{"formula": "a shorted capacitor of tetragonal (P4mm) PbZr0.5Ti0.5O3 (001) between TiC(001) electrodes", "case": "16 cation planes thick, ending in (Zr,Ti)O2 below and PbO above, ordered alloy, rock-salt TiC strained to fit the film, abrupt single-domain model, polarized toward the top interface, at the interface that the polarization points toward", "xc": "r²SCAN+rVV10", "remark": "not checked against measurements; the electrode is strained by up to 7.7%", "areal density of contacts from the film's Pb to the electrode's Ti [per nm²]": 18.9, "shortest length of contacts from the film's Pb to the electrode's Ti [Å]": 2.82, "mean length of contacts from the film's Pb to the electrode's Ti [Å]": 3.20}